First-principles data

We ran HSE06 on r2SCAN geometries on a Zn atom (bonded to 4 O; 3.04 Å from the defect) at an O vacancy (charge +2; the missing O was bonded to 1 Ga and 2 Zn; nearest metals Ga at 2.0 Å, Ga at 3.0 Å, Zn at 3.0 Å, Zn at 3.0 Å and Ga at 3.1 Å) in amorphous InGaZnO4 (cooled at 270 K/ps) (remark: such values missed their lab check; a learned potential made the glass; includes a lasting rearrangement of the glass) and found that its C_Q (e²qQ/h) of ⁶⁷Zn is 23.1 MHz.